revTPSS predicts that cubic ordered KTa0.5Nb0.5O3 (space group Fm-3m, No. 225) has a mean atomic volume of 12.9 Å³/atom.

Experiment gives undoped GeTe (R3m) an optical gap of 0.5 eV. SCAN gives a neutral tellurium vacancy (V_Te) in rhombohedral germanium(II) telluride (supercell of 32 atoms) a calculated largest spacing between adjacent energy levels near the Fermi level of 0.467 eV and a calculated HOMO-LUMO gap of 0.467 eV.